{"compound": "the reactant complex of the gas-phase reaction Zr(N(CH3)2)4 + SiH3OH → Zr(N(CH3)2)3(OSiH3) + HN(CH3)2", "system": "singlet; second reactant: a molecular model of a lone silanol, in its smallest model; surface modeled: silica", "method": "ωB97X-D3(BJ)", "H-N distance (bond that the reaction forms) [Å]": 3.32, "H-N Mayer bond order (bond that the reaction forms)": 0.00}
{"compound": "first-order saddle point on the gas-phase addition pathway from MoOF4 + N2H4 to Mo(NH2NH)(OH)F4", "system": "singlet reaction channel", "method": "ωB97X-D3(BJ)", "H-N distance (breaking bond) [Å]": 1.33, "H-N Mayer bond order (breaking bond)": 0.37, "Mo-N distance (forming bond) [Å]": 2.15, "Mo-N Mayer bond order (forming bond)": 1.29, "H-O distance (forming bond) [Å]": 1.19, "H-O Mayer bond order (forming bond)": 0.53}
{"compound": "gas-phase reaction Si(CH3)2(N(CH3)2)2 + cyclo[NHSiH2NHSiH2] → Si(CH3)2(N(CH3)2)(cyclo[NSiH2NHSiH2]) + HN(CH3)2", "system": "second reactant: a molecular model of a silazane ring of two Si; surface modeled: silicon nitride", "method": "ωB97X-D3(BJ)", "remark": "a structure keeps a stray imaginary mode", "H-N distance (reacting bond in the second reactant) [Å]": 1.00, "H-N Mayer bond order (reacting bond in the second reactant)": 0.96}
{"compound": "product complex of the gas-phase protolysis Al(N(CH3)2)3 + HCOOH → Al(N(CH3)2)2(HCOO) + HN(CH3)2", "system": "S = 0", "method": "ωB97X-D3(BJ)", "H-N distance (bond that the reaction forms) [Å]": 1.02, "H-N Mayer bond order (bond that the reaction forms)": 0.91}